Relaxed structures from a DFT study of the Si vacancy on Si-terminated ThSi2-type LaSi2(101)

They can include metastable forms and reference structures, such as a clean host or a free molecule. Learned potentials proposed many of the starting structures, and made any amorphous part.

A slab (La25Si59), relaxed in r2SCAN with the first 35 atoms held:
84
Lattice="10.941 -7.189 0 10.941 7.189 0 0 0 26" pbc="T T F"
La 2.188 -0.597 6.5
La 6.565 -0.597 6.5
La 10.941 -0.597 6.5
La 15.317 -0.597 6.5
La 19.694 -0.597 6.5
Si 10.941 -5.637 7.187
Si 4.376 1.552 7.187
Si 8.753 1.552 7.187
Si 13.129 1.552 7.187
Si 17.506 1.552 7.187
Si 6.565 -3.413 7.898
Si 10.941 -3.413 7.898
Si 15.317 -3.413 7.898
Si 8.753 3.776 7.898
Si 13.129 3.776 7.898
Si 4.376 -2.376 8.229
Si 8.753 -2.376 8.229
Si 13.129 -2.376 8.229
Si 17.506 -2.376 8.229
Si 10.941 4.814 8.229
Si 4.376 -0.151 8.94
Si 8.753 -0.151 8.94
Si 13.129 -0.151 8.94
Si 17.506 -0.151 8.94
Si 10.941 7.038 8.94
La 8.753 -5.191 9.627
La 13.129 -5.191 9.627
La 6.565 1.998 9.627
La 10.941 1.998 9.627
La 15.317 1.998 9.627
La 6.565 -1.929 10.669
La 10.941 -1.929 10.669
La 15.317 -1.929 10.669
La 8.753 5.26 10.669
La 13.129 5.26 10.669
Si 10.941 -6.91 11.301
Si 4.384 0.28 11.306
Si 8.756 0.284 11.301
Si 13.126 0.284 11.301
Si 17.498 0.281 11.306
Si 10.941 -4.681 12.037
Si 4.385 2.501 12.058
Si 8.753 2.494 12.071
Si 13.129 2.494 12.071
Si 17.497 2.501 12.058
Si 8.74 -3.684 12.413
Si 13.142 -3.684 12.413
Si 6.566 3.517 12.421
Si 10.941 3.477 12.423
Si 15.316 3.517 12.421
Si 8.737 -1.461 13.03
Si 13.145 -1.461 13.03
Si 10.941 5.716 13.042
Si 4.382 -1.448 13.064
Si 17.5 -1.448 13.064
La 2.197 0.692 13.624
La 6.588 0.698 13.644
La 15.294 0.698 13.645
La 19.685 0.692 13.624
La 10.941 0.652 13.663
La 10.941 -3.215 14.832
La 6.532 -3.186 14.961
La 15.351 -3.187 14.961
La 8.758 4.033 14.95
La 13.123 4.034 14.95
Si 8.726 -1.075 15.434
Si 13.157 -1.075 15.434
Si 4.394 -1.041 15.513
Si 17.489 -1.041 15.513
Si 10.941 6.143 15.457
Si 10.941 -5.98 15.886
Si 4.396 1.206 16.018
Si 8.915 1.154 16.032
Si 12.967 1.154 16.032
Si 17.485 1.206 16.018
Si 10.941 2.257 16.404
Si 8.778 -5.189 16.596
Si 13.104 -5.189 16.597
Si 6.617 -0.437 16.638
Si 15.266 -0.438 16.639
Si 6.667 1.965 16.585
Si 15.214 1.964 16.587
Si 2.192 -0.401 16.651
Si 19.69 -0.401 16.651

A slab (La25Si59), relaxed in r2SCAN with the first 35 atoms held:
84
Lattice="10.941 -7.189 0 10.941 7.189 0 0 0 26" pbc="T T F"
La 2.188 -0.597 6.5
La 6.565 -0.597 6.5
La 10.941 -0.597 6.5
La 15.317 -0.597 6.5
La 19.694 -0.597 6.5
Si 10.941 -5.637 7.187
Si 4.376 1.552 7.187
Si 8.753 1.552 7.187
Si 13.129 1.552 7.187
Si 17.506 1.552 7.187
Si 6.565 -3.413 7.898
Si 10.941 -3.413 7.898
Si 15.317 -3.413 7.898
Si 8.753 3.776 7.898
Si 13.129 3.776 7.898
Si 4.376 -2.376 8.229
Si 8.753 -2.376 8.229
Si 13.129 -2.376 8.229
Si 17.506 -2.376 8.229
Si 10.941 4.814 8.229
Si 4.376 -0.151 8.94
Si 8.753 -0.151 8.94
Si 13.129 -0.151 8.94
Si 17.506 -0.151 8.94
Si 10.941 7.038 8.94
La 8.753 -5.191 9.627
La 13.129 -5.191 9.627
La 6.565 1.998 9.627
La 10.941 1.998 9.627
La 15.317 1.998 9.627
La 6.565 -1.929 10.669
La 10.941 -1.929 10.669
La 15.317 -1.929 10.669
La 8.753 5.26 10.669
La 13.129 5.26 10.669
Si 10.935 -6.93 11.318
Si 4.374 0.282 11.303
Si 8.761 0.29 11.308
Si 13.123 0.281 11.301
Si 17.506 0.278 11.308
Si 10.941 -4.706 12.057
Si 4.359 2.493 12.064
Si 8.739 2.504 12.079
Si 13.142 2.498 12.052
Si 17.53 2.5 12.054
Si 8.752 -3.668 12.428
Si 13.125 -3.699 12.421
Si 6.536 3.52 12.398
Si 10.936 3.481 12.407
Si 15.358 3.519 12.395
Si 13.131 -1.458 13.034
Si 4.404 -1.446 13.042
Si 8.752 -1.437 13.053
Si 17.506 -1.449 13.07
Si 10.944 5.694 13.084
La 6.562 0.713 13.638
La 15.31 0.704 13.623
La 2.179 0.649 13.658
La 10.941 0.693 13.681
La 19.711 0.682 13.651
La 13.229 3.989 14.827
La 10.943 -3.212 14.862
La 6.572 -3.157 14.967
La 15.319 -3.175 14.96
La 8.631 4.027 14.979
Si 13.144 -1.022 15.444
Si 4.437 -1.026 15.457
Si 8.739 -1.006 15.486
Si 17.415 -1.02 15.508
Si 10.883 6.075 15.484
Si 17.562 1.235 15.988
Si 11.077 -6.067 16.056
Si 4.18 1.184 16.1
Si 8.842 1.22 16.116
Si 13.04 1.202 16.062
Si 13.077 -4.921 16.372
Si 10.96 2.275 16.424
Si 6.505 1.976 16.507
Si 15.264 2.025 16.523
Si 8.854 -5.233 16.631
Si 6.581 -0.414 16.589
Si 15.229 -0.385 16.638
Si 19.524 -0.439 16.713
Si 11.129 4.452 17.202

A slab (La25Si59), relaxed in r2SCAN with the first 35 atoms held:
84
Lattice="10.941 -7.189 0 10.941 7.189 0 0 0 26" pbc="T T F"
La 2.188 -0.597 6.5
La 6.565 -0.597 6.5
La 10.941 -0.597 6.5
La 15.317 -0.597 6.5
La 19.694 -0.597 6.5
Si 10.941 -5.637 7.187
Si 4.376 1.552 7.187
Si 8.753 1.552 7.187
Si 13.129 1.552 7.187
Si 17.506 1.552 7.187
Si 6.565 -3.413 7.898
Si 10.941 -3.413 7.898
Si 15.317 -3.413 7.898
Si 8.753 3.776 7.898
Si 13.129 3.776 7.898
Si 4.376 -2.376 8.229
Si 8.753 -2.376 8.229
Si 13.129 -2.376 8.229
Si 17.506 -2.376 8.229
Si 10.941 4.814 8.229
Si 4.376 -0.151 8.94
Si 8.753 -0.151 8.94
Si 13.129 -0.151 8.94
Si 17.506 -0.151 8.94
Si 10.941 7.038 8.94
La 8.753 -5.191 9.627
La 13.129 -5.191 9.627
La 6.565 1.998 9.627
La 10.941 1.998 9.627
La 15.317 1.998 9.627
La 6.565 -1.929 10.669
La 10.941 -1.929 10.669
La 15.317 -1.929 10.669
La 8.753 5.26 10.669
La 13.129 5.26 10.669
Si 10.942 -6.9 11.297
Si 4.378 0.285 11.311
Si 8.752 0.28 11.302
Si 13.135 0.277 11.3
Si 17.478 0.276 11.318
Si 10.95 -4.696 12.081
Si 4.383 2.496 12.082
Si 8.741 2.494 12.069
Si 13.136 2.489 12.057
Si 17.493 2.504 12.065
Si 8.741 -3.662 12.383
Si 13.145 -3.698 12.406
Si 10.937 3.446 12.39
Si 6.561 3.532 12.408
Si 15.318 3.53 12.424
Si 8.754 -1.454 13.05
Si 13.15 -1.471 13.027
Si 10.941 5.681 12.976
Si 4.379 -1.435 13.054
Si 17.5 -1.448 13.113
La 6.572 0.7 13.637
La 19.689 0.713 13.585
La 2.182 0.687 13.686
La 10.951 0.654 13.651
La 15.29 0.716 13.666
La 6.607 -3.16 14.948
La 10.931 -3.239 14.906
La 8.726 4.007 14.913
La 13.096 4.033 14.86
La 15.375 -3.167 14.98
Si 10.879 6.296 15.217
Si 13.151 -1.063 15.406
Si 4.421 -1.038 15.481
Si 8.738 -1.029 15.46
Si 17.501 -1.012 15.618
Si 12.999 1.174 15.973
Si 4.242 1.183 16.121
Si 8.944 1.198 16.078
Si 17.374 1.245 16.111
Si 11.114 -6.035 16.355
Si 8.769 -5.09 16.398
Si 13.156 -4.881 16.379
Si 10.984 2.297 16.356
Si 19.714 -0.28 16.549
Si 6.59 1.96 16.484
Si 6.578 -0.427 16.58
Si 15.229 -0.429 16.686
Si 15.156 1.981 16.713
Si 10.843 6.216 17.608

A slab (La25Si59), relaxed in r2SCAN with the first 35 atoms held:
84
Lattice="10.941 -7.189 0 10.941 7.189 0 0 0 26" pbc="T T F"
La 2.188 -0.597 6.5
La 6.565 -0.597 6.5
La 10.941 -0.597 6.5
La 15.317 -0.597 6.5
La 19.694 -0.597 6.5
Si 10.941 -5.637 7.187
Si 4.376 1.552 7.187
Si 8.753 1.552 7.187
Si 13.129 1.552 7.187
Si 17.506 1.552 7.187
Si 6.565 -3.413 7.898
Si 10.941 -3.413 7.898
Si 15.317 -3.413 7.898
Si 8.753 3.776 7.898
Si 13.129 3.776 7.898
Si 4.376 -2.376 8.229
Si 8.753 -2.376 8.229
Si 13.129 -2.376 8.229
Si 17.506 -2.376 8.229
Si 10.941 4.814 8.229
Si 4.376 -0.151 8.94
Si 8.753 -0.151 8.94
Si 13.129 -0.151 8.94
Si 17.506 -0.151 8.94
Si 10.941 7.038 8.94
La 8.753 -5.191 9.627
La 13.129 -5.191 9.627
La 6.565 1.998 9.627
La 10.941 1.998 9.627
La 15.317 1.998 9.627
La 6.565 -1.929 10.669
La 10.941 -1.929 10.669
La 15.317 -1.929 10.669
La 8.753 5.26 10.669
La 13.129 5.26 10.669
Si 10.941 -6.908 11.305
Si 4.384 0.292 11.307
Si 8.751 0.275 11.305
Si 13.127 0.277 11.305
Si 17.504 0.283 11.305
Si 10.936 -4.686 12.037
Si 4.385 2.511 12.068
Si 8.754 2.491 12.057
Si 13.138 2.489 12.068
Si 17.494 2.498 12.069
Si 8.739 -3.705 12.407
Si 13.138 -3.664 12.398
Si 6.564 3.526 12.417
Si 10.955 3.47 12.407
Si 15.318 3.526 12.409
Si 8.726 -1.473 13.034
Si 10.956 5.707 13.008
Si 4.375 -1.433 13.07
Si 13.143 -1.449 13.059
Si 17.503 -1.437 13.063
La 2.183 0.717 13.644
La 15.323 0.697 13.643
La 10.935 0.646 13.662
La 6.573 0.71 13.663
La 19.681 0.684 13.664
La 10.956 -3.21 14.831
La 8.759 3.975 14.846
La 13.197 3.958 14.943
La 6.48 -3.197 14.963
La 15.341 -3.174 14.955
Si 8.676 -1.088 15.421
Si 11.012 6.024 15.388
Si 13.19 -1.058 15.474
Si 4.351 -0.983 15.528
Si 17.506 -1.015 15.506
Si 10.823 -6.103 15.774
Si 8.892 1.134 16.018
Si 12.929 1.161 16.113
Si 4.451 1.242 16.171
Si 17.683 1.215 16.164
Si 10.898 2.265 16.389
Si 12.906 -5.195 16.545
Si 8.918 -4.936 16.488
Si 15.275 1.945 16.485
Si 2.171 -0.447 16.638
Si 15.356 -0.438 16.597
Si 6.726 1.994 16.626
Si 6.558 -0.422 16.699
Si 10.827 -5.265 18.005

A slab (La25Si59), relaxed in r2SCAN with the first 35 atoms held:
84
Lattice="10.941 -7.189 0 10.941 7.189 0 0 0 26" pbc="T T F"
La 2.188 -0.597 6.5
La 6.565 -0.597 6.5
La 10.941 -0.597 6.5
La 15.317 -0.597 6.5
La 19.694 -0.597 6.5
Si 10.941 -5.637 7.187
Si 4.376 1.552 7.187
Si 8.753 1.552 7.187
Si 13.129 1.552 7.187
Si 17.506 1.552 7.187
Si 6.565 -3.413 7.898
Si 10.941 -3.413 7.898
Si 15.317 -3.413 7.898
Si 8.753 3.776 7.898
Si 13.129 3.776 7.898
Si 4.376 -2.376 8.229
Si 8.753 -2.376 8.229
Si 13.129 -2.376 8.229
Si 17.506 -2.376 8.229
Si 10.941 4.814 8.229
Si 4.376 -0.151 8.94
Si 8.753 -0.151 8.94
Si 13.129 -0.151 8.94
Si 17.506 -0.151 8.94
Si 10.941 7.038 8.94
La 8.753 -5.191 9.627
La 13.129 -5.191 9.627
La 6.565 1.998 9.627
La 10.941 1.998 9.627
La 15.317 1.998 9.627
La 6.565 -1.929 10.669
La 10.941 -1.929 10.669
La 15.317 -1.929 10.669
La 8.753 5.26 10.669
La 13.129 5.26 10.669
Si 10.921 -6.91 11.31
Si 4.376 0.291 11.289
Si 8.773 0.279 11.31
Si 13.123 0.28 11.307
Si 17.512 0.28 11.307
Si 10.93 -4.681 12.045
Si 8.764 2.508 12.045
Si 4.376 2.495 12.086
Si 13.13 2.498 12.058
Si 17.504 2.498 12.057
Si 8.743 -3.677 12.424
Si 13.121 -3.675 12.405
Si 6.573 3.515 12.405
Si 10.95 3.512 12.424
Si 15.317 3.496 12.392
Si 4.376 -1.464 13.049
Si 8.75 -1.459 13.076
Si 13.127 -1.459 13.056
Si 17.508 -1.459 13.056
Si 10.944 5.729 13.076
La 2.171 0.695 13.558
La 6.582 0.695 13.557
La 15.317 0.687 13.629
La 10.926 0.707 13.664
La 19.709 0.707 13.664
La 6.5 -3.166 14.939
La 10.942 -3.123 14.916
La 13.193 4.023 14.939
La 8.751 4.066 14.916
La 15.317 -3.243 14.998
Si 4.376 -0.862 15.316
Si 8.695 -1.059 15.517
Si 13.181 -1.089 15.498
Si 17.454 -1.089 15.498
Si 10.999 6.13 15.517
Si 10.945 -5.956 15.919
Si 8.749 1.233 15.92
Si 13.081 1.182 15.945
Si 17.555 1.182 15.945
Si 13.081 -5.192 16.435
Si 6.612 1.997 16.434
Si 2.282 -0.355 16.509
Si 6.47 -0.354 16.509
Si 11.014 -0.486 16.634
Si 19.621 -0.486 16.634
Si 15.317 -0.437 16.645
Si 15.318 1.958 16.568
Si 8.763 -5.3 16.779
Si 10.932 1.888 16.78

A slab (La25Si59), relaxed in r2SCAN with the first 35 atoms held:
84
Lattice="10.941 -7.189 0 10.941 7.189 0 0 0 26" pbc="T T F"
La 2.188 -0.597 6.5
La 6.565 -0.597 6.5
La 10.941 -0.597 6.5
La 15.317 -0.597 6.5
La 19.694 -0.597 6.5
Si 10.941 -5.637 7.187
Si 4.376 1.552 7.187
Si 8.753 1.552 7.187
Si 13.129 1.552 7.187
Si 17.506 1.552 7.187
Si 6.565 -3.413 7.898
Si 10.941 -3.413 7.898
Si 15.317 -3.413 7.898
Si 8.753 3.776 7.898
Si 13.129 3.776 7.898
Si 4.376 -2.376 8.229
Si 8.753 -2.376 8.229
Si 13.129 -2.376 8.229
Si 17.506 -2.376 8.229
Si 10.941 4.814 8.229
Si 4.376 -0.151 8.94
Si 8.753 -0.151 8.94
Si 13.129 -0.151 8.94
Si 17.506 -0.151 8.94
Si 10.941 7.038 8.94
La 8.753 -5.191 9.627
La 13.129 -5.191 9.627
La 6.565 1.998 9.627
La 10.941 1.998 9.627
La 15.317 1.998 9.627
La 6.565 -1.929 10.669
La 10.941 -1.929 10.669
La 15.317 -1.929 10.669
La 8.753 5.26 10.669
La 13.129 5.26 10.669
Si 10.952 -6.901 11.297
Si 4.366 0.289 11.297
Si 8.753 0.281 11.304
Si 13.13 0.277 11.311
Si 17.505 0.281 11.304
Si 10.938 -4.681 12.052
Si 4.379 2.507 12.052
Si 8.757 2.499 12.062
Si 13.129 2.498 12.058
Si 17.502 2.499 12.062
Si 8.741 -3.674 12.408
Si 13.129 -3.679 12.426
Si 6.577 3.514 12.408
Si 10.942 3.505 12.425
Si 15.316 3.504 12.427
Si 4.349 -1.452 13.032
Si 10.969 5.737 13.034
Si 8.736 -1.455 13.062
Si 13.13 -1.46 13.058
Si 17.523 -1.455 13.062
La 2.189 0.738 13.645
La 6.534 0.69 13.61
La 10.938 0.688 13.633
La 15.321 0.688 13.635
La 19.724 0.69 13.609
La 6.568 -3.174 14.946
La 10.825 -3.165 14.913
La 15.432 -3.164 14.914
La 8.753 4.014 14.947
La 13.127 3.983 14.963
Si 4.352 -1.039 15.426
Si 10.965 6.152 15.428
Si 13.127 -1.13 15.516
Si 8.711 -1.039 15.508
Si 17.547 -1.041 15.506
Si 13.131 1.138 15.954
Si 8.712 1.208 15.996
Si 17.544 1.207 15.995
Si 11.207 -6.003 16.102
Si 4.112 1.184 16.104
Si 8.833 -5.198 16.46
Si 6.484 1.992 16.46
Si 6.44 -0.403 16.598
Si 10.928 -0.445 16.632
Si 15.329 -0.449 16.631
Si 19.815 -0.403 16.597
Si 15.315 1.947 16.626
Si 10.943 1.952 16.611
Si 2.189 -0.337 16.663

A slab (La40Si95), relaxed in r2SCAN with the first 56 atoms held:
135
Lattice="8.7528 -14.378 0 8.7528 14.378 0 0 0 26" pbc="T T F"
La 8.753 -7.786 6.5
La 2.188 -0.597 6.5
La 6.565 -0.597 6.5
La 10.941 -0.597 6.5
La 15.317 -0.597 6.5
La 4.376 6.592 6.5
La 8.753 6.592 6.5
La 13.129 6.592 6.5
Si 8.753 -12.826 7.187
Si 6.565 -5.637 7.187
Si 10.941 -5.637 7.187
Si 4.376 1.552 7.187
Si 8.753 1.552 7.187
Si 13.129 1.552 7.187
Si 6.565 8.741 7.187
Si 10.941 8.741 7.187
Si 8.753 -10.602 7.898
Si 2.188 -3.413 7.898
Si 6.565 -3.413 7.898
Si 10.941 -3.413 7.898
Si 15.317 -3.413 7.898
Si 4.376 3.776 7.898
Si 8.753 3.776 7.898
Si 13.129 3.776 7.898
Si 6.565 -9.565 8.229
Si 10.941 -9.565 8.229
Si 4.376 -2.375 8.229
Si 8.753 -2.376 8.229
Si 13.129 -2.376 8.229
Si 6.565 4.814 8.229
Si 10.941 4.814 8.229
Si 8.753 12.002 8.229
Si 6.565 -7.34 8.94
Si 10.941 -7.34 8.94
Si 4.376 -0.151 8.94
Si 8.753 -0.151 8.94
Si 13.129 -0.151 8.94
Si 6.565 7.038 8.94
Si 10.941 7.038 8.94
Si 8.753 14.227 8.94
La 4.376 -5.191 9.627
La 8.753 -5.191 9.627
La 13.129 -5.191 9.627
La 2.188 1.998 9.627
La 6.565 1.998 9.627
La 10.941 1.998 9.627
La 15.317 1.998 9.627
La 8.753 9.187 9.627
La 8.753 -9.118 10.669
La 2.188 -1.929 10.669
La 6.565 -1.929 10.669
La 10.941 -1.929 10.669
La 15.317 -1.929 10.669
La 4.376 5.26 10.669
La 8.753 5.26 10.669
La 13.129 5.26 10.669
Si 8.753 -14.099 11.308
Si 6.567 -6.909 11.307
Si 10.939 -6.908 11.307
Si 4.377 0.281 11.308
Si 8.753 0.282 11.306
Si 13.129 0.281 11.308
Si 6.564 7.469 11.313
Si 10.942 7.469 11.313
Si 8.753 -11.869 12.041
Si 6.569 -4.695 12.071
Si 10.936 -4.695 12.071
Si 4.382 2.509 12.052
Si 8.753 2.513 12.055
Si 13.123 2.509 12.052
Si 6.562 9.694 12.063
Si 10.943 9.695 12.063
Si 4.38 -3.693 12.418
Si 8.753 -3.714 12.419
Si 13.126 -3.693 12.418
Si 2.2 3.494 12.416
Si 6.569 3.504 12.425
Si 10.936 3.503 12.425
Si 15.305 3.494 12.416
Si 8.753 10.678 12.428
Si 6.559 -8.66 13.036
Si 10.947 -8.66 13.035
Si 8.753 -1.479 13.05
Si 8.753 12.905 13.049
Si 4.379 -1.467 13.052
Si 13.127 -1.467 13.052
Si 6.563 5.731 13.062
Si 10.942 5.731 13.062
La 4.396 -6.505 13.639
La 13.109 -6.506 13.639
La 2.192 0.677 13.626
La 6.567 0.684 13.624
La 10.938 0.684 13.624
La 15.313 0.677 13.626
La 8.753 7.876 13.635
La 8.753 -6.542 13.664
La 8.752 -10.433 14.848
La 6.57 -3.174 14.948
La 10.937 -3.175 14.948
La 4.401 4.011 14.942
La 8.752 4.032 14.943
La 13.104 4.012 14.941
La 2.202 -3.186 14.957
La 15.303 -3.186 14.957
Si 6.553 -8.276 15.446
Si 10.95 -8.276 15.445
Si 4.383 -1.071 15.489
Si 8.753 -1.058 15.473
Si 13.123 -1.071 15.489
Si 6.558 6.137 15.511
Si 10.945 6.137 15.511
Si 8.753 13.295 15.476
Si 8.752 -13.204 15.916
Si 4.377 1.19 15.911
Si 8.753 1.207 15.887
Si 13.129 1.191 15.911
Si 6.724 -6.047 16.041
Si 10.782 -6.047 16.042
Si 6.544 8.396 15.967
Si 10.962 8.396 15.967
Si 8.753 -4.944 16.397
Si 4.46 -5.235 16.572
Si 13.045 -5.235 16.57
Si 2.185 1.97 16.608
Si 6.567 1.977 16.615
Si 10.939 1.977 16.616
Si 15.32 1.969 16.609
Si 4.311 6.744 16.636
Si 13.188 6.744 16.635
Si 8.753 9.191 16.574
Si 2.188 -0.435 16.651
Si 6.578 -0.425 16.655
Si 10.928 -0.425 16.655
Si 15.318 -0.435 16.651
Si 8.75 6.793 16.677

A slab (La40Si95), relaxed in r2SCAN with the first 56 atoms held:
135
Lattice="8.7528 -14.378 0 8.7528 14.378 0 0 0 26" pbc="T T F"
La 8.753 -7.786 6.5
La 2.188 -0.597 6.5
La 6.565 -0.597 6.5
La 10.941 -0.597 6.5
La 15.317 -0.597 6.5
La 4.376 6.592 6.5
La 8.753 6.592 6.5
La 13.129 6.592 6.5
Si 8.753 -12.826 7.187
Si 6.565 -5.637 7.187
Si 10.941 -5.637 7.187
Si 4.376 1.552 7.187
Si 8.753 1.552 7.187
Si 13.129 1.552 7.187
Si 6.565 8.741 7.187
Si 10.941 8.741 7.187
Si 8.753 -10.602 7.898
Si 2.188 -3.413 7.898
Si 6.565 -3.413 7.898
Si 10.941 -3.413 7.898
Si 15.317 -3.413 7.898
Si 4.376 3.776 7.898
Si 8.753 3.776 7.898
Si 13.129 3.776 7.898
Si 6.565 -9.565 8.229
Si 10.941 -9.565 8.229
Si 4.376 -2.375 8.229
Si 8.753 -2.376 8.229
Si 13.129 -2.376 8.229
Si 6.565 4.814 8.229
Si 10.941 4.814 8.229
Si 8.753 12.002 8.229
Si 6.565 -7.34 8.94
Si 10.941 -7.34 8.94
Si 4.376 -0.151 8.94
Si 8.753 -0.151 8.94
Si 13.129 -0.151 8.94
Si 6.565 7.038 8.94
Si 10.941 7.038 8.94
Si 8.753 14.227 8.94
La 4.376 -5.191 9.627
La 8.753 -5.191 9.627
La 13.129 -5.191 9.627
La 2.188 1.998 9.627
La 6.565 1.998 9.627
La 10.941 1.998 9.627
La 15.317 1.998 9.627
La 8.753 9.187 9.627
La 8.753 -9.118 10.669
La 2.188 -1.929 10.669
La 6.565 -1.929 10.669
La 10.941 -1.929 10.669
La 15.317 -1.929 10.669
La 4.376 5.26 10.669
La 8.753 5.26 10.669
La 13.129 5.26 10.669
Si 8.732 -14.106 11.315
Si 6.567 -6.905 11.308
Si 10.942 -6.909 11.312
Si 4.376 0.291 11.294
Si 8.773 0.272 11.314
Si 13.129 0.277 11.317
Si 6.564 7.469 11.312
Si 10.938 7.473 11.308
Si 8.743 -11.871 12.041
Si 8.763 2.507 12.04
Si 6.564 -4.68 12.059
Si 10.938 -4.682 12.055
Si 4.376 2.493 12.1
Si 13.129 2.503 12.059
Si 6.568 9.696 12.055
Si 10.942 9.698 12.058
Si 4.376 -3.691 12.4
Si 8.75 -3.69 12.422
Si 13.129 -3.699 12.43
Si 2.179 3.502 12.399
Si 6.573 3.502 12.398
Si 10.944 3.495 12.422
Si 15.314 3.495 12.422
Si 8.755 10.688 12.422
Si 6.567 -8.653 13.043
Si 10.939 5.726 13.043
Si 10.954 -8.663 13.054
Si 4.376 -1.463 13.062
Si 8.752 -1.474 13.078
Si 13.129 -1.473 13.061
Si 6.552 5.715 13.055
Si 8.754 12.903 13.079
La 4.376 -6.503 13.622
La 8.759 -6.505 13.635
La 13.129 -6.509 13.646
La 2.164 0.69 13.563
La 6.589 0.69 13.564
La 8.747 7.873 13.635
La 10.939 0.688 13.661
La 15.32 0.688 13.661
La 8.762 -10.341 14.888
La 2.235 -3.166 14.935
La 6.518 -3.166 14.936
La 10.906 -3.169 14.938
La 15.352 -3.169 14.938
La 8.744 4.037 14.888
La 13.129 4.026 14.909
La 4.376 3.951 15.012
Si 4.376 -0.86 15.333
Si 6.557 -8.263 15.487
Si 10.95 -8.293 15.485
Si 8.7 -1.067 15.515
Si 13.129 -1.122 15.503
Si 6.555 6.085 15.485
Si 10.948 6.115 15.487
Si 8.805 13.311 15.516
Si 8.723 -13.148 15.898
Si 6.578 -5.995 15.91
Si 10.955 -6.02 15.905
Si 8.782 1.23 15.897
Si 13.129 1.161 15.907
Si 6.551 8.358 15.904
Si 10.927 8.383 15.91
Si 2.107 1.991 16.443
Si 6.646 1.992 16.443
Si 2.277 -0.357 16.528
Si 6.475 -0.357 16.528
Si 4.376 -5.202 16.57
Si 10.951 -0.521 16.639
Si 15.307 -0.522 16.639
Si 8.759 -7.645 16.651
Si 13.129 -5.293 16.731
Si 8.774 -5.249 16.658
Si 4.376 6.694 16.652
Si 8.745 6.732 16.651
Si 13.129 6.771 16.658
Si 8.731 9.129 16.659
Si 10.977 1.859 16.784
Si 15.28 1.858 16.785

A slab (La40Si95), relaxed in r2SCAN with the first 56 atoms held:
135
Lattice="8.7528 -14.378 0 8.7528 14.378 0 0 0 26" pbc="T T F"
La 8.753 -7.786 6.5
La 2.188 -0.597 6.5
La 6.565 -0.597 6.5
La 10.941 -0.597 6.5
La 15.317 -0.597 6.5
La 4.376 6.592 6.5
La 8.753 6.592 6.5
La 13.129 6.592 6.5
Si 8.753 -12.826 7.187
Si 6.565 -5.637 7.187
Si 10.941 -5.637 7.187
Si 4.376 1.552 7.187
Si 8.753 1.552 7.187
Si 13.129 1.552 7.187
Si 6.565 8.741 7.187
Si 10.941 8.741 7.187
Si 8.753 -10.602 7.898
Si 2.188 -3.413 7.898
Si 6.565 -3.413 7.898
Si 10.941 -3.413 7.898
Si 15.317 -3.413 7.898
Si 4.376 3.776 7.898
Si 8.753 3.776 7.898
Si 13.129 3.776 7.898
Si 6.565 -9.565 8.229
Si 10.941 -9.565 8.229
Si 4.376 -2.375 8.229
Si 8.753 -2.376 8.229
Si 13.129 -2.376 8.229
Si 6.565 4.814 8.229
Si 10.941 4.814 8.229
Si 8.753 12.002 8.229
Si 6.565 -7.34 8.94
Si 10.941 -7.34 8.94
Si 4.376 -0.151 8.94
Si 8.753 -0.151 8.94
Si 13.129 -0.151 8.94
Si 6.565 7.038 8.94
Si 10.941 7.038 8.94
Si 8.753 14.227 8.94
La 4.376 -5.191 9.627
La 8.753 -5.191 9.627
La 13.129 -5.191 9.627
La 2.188 1.998 9.627
La 6.565 1.998 9.627
La 10.941 1.998 9.627
La 15.317 1.998 9.627
La 8.753 9.187 9.627
La 8.753 -9.118 10.669
La 2.188 -1.929 10.669
La 6.565 -1.929 10.669
La 10.941 -1.929 10.669
La 15.317 -1.929 10.669
La 4.376 5.26 10.669
La 8.753 5.26 10.669
La 13.129 5.26 10.669
Si 8.761 -14.09 11.301
Si 6.563 -6.904 11.305
Si 10.941 -6.911 11.316
Si 4.369 0.289 11.301
Si 8.757 0.274 11.317
Si 13.126 0.274 11.317
Si 6.566 7.473 11.305
Si 10.941 7.472 11.306
Si 10.941 9.7 12.049
Si 8.748 -11.869 12.051
Si 6.567 -4.678 12.056
Si 10.941 -4.679 12.059
Si 4.381 2.509 12.052
Si 8.757 2.499 12.061
Si 13.125 2.499 12.061
Si 6.562 9.7 12.057
Si 4.38 -3.693 12.423
Si 8.754 -3.692 12.432
Si 13.127 -3.693 12.431
Si 2.188 3.493 12.42
Si 6.577 3.493 12.406
Si 10.941 3.49 12.421
Si 15.305 3.493 12.406
Si 8.748 10.685 12.423
Si 6.557 -8.66 13.042
Si 4.349 -1.459 13.03
Si 6.571 5.718 13.042
Si 10.941 5.718 13.047
Si 8.78 12.919 13.034
Si 10.941 -8.665 13.056
Si 8.749 -1.467 13.072
Si 13.132 -1.468 13.071
La 4.375 -6.51 13.627
La 8.751 -6.513 13.63
La 13.131 -6.513 13.63
La 2.189 0.725 13.644
La 6.541 0.674 13.616
La 10.942 0.679 13.642
La 15.341 0.674 13.616
La 8.754 7.868 13.626
La 8.641 -10.37 14.904
La 2.186 -3.193 14.937
La 6.557 -3.171 14.937
La 10.94 -3.189 14.95
La 15.324 -3.172 14.937
La 4.488 4.008 14.905
La 8.746 3.997 14.938
La 13.137 3.997 14.939
Si 4.349 -1.045 15.42
Si 8.774 13.335 15.425
Si 6.535 -8.254 15.478
Si 10.941 -8.333 15.5
Si 8.742 -1.074 15.519
Si 13.139 -1.075 15.519
Si 6.594 6.123 15.479
Si 10.941 6.108 15.479
Si 6.572 -5.993 15.909
Si 10.941 -6.048 15.893
Si 6.556 8.384 15.909
Si 10.94 8.369 15.918
Si 8.734 1.189 15.965
Si 13.15 1.189 15.962
Si 9.01 -13.194 16.084
Si 4.125 1.18 16.088
Si 6.504 1.976 16.476
Si 15.38 1.973 16.479
Si 8.732 -7.656 16.645
Si 8.766 -5.256 16.649
Si 13.115 -5.257 16.649
Si 4.379 -5.216 16.602
Si 6.438 -0.419 16.625
Si 15.424 -0.421 16.622
Si 10.942 1.958 16.632
Si 4.397 6.721 16.644
Si 8.749 9.162 16.601
Si 2.185 -0.362 16.676
Si 10.94 -0.445 16.667
Si 8.772 6.758 16.66
Si 13.11 6.758 16.66
